- Gd-substituted AlN in the layered hexagonal phase, kept flat, with Gd at 8.33% cation-site occupancy, Al44Gd4N48 SQS supercell, one configuration, coherent with wurtzite (0001) at -1% biaxial strain: GGA-PBEsol (remark: not checked against measurements) energy relative to the wurtzite film 459.1 meV per formula unit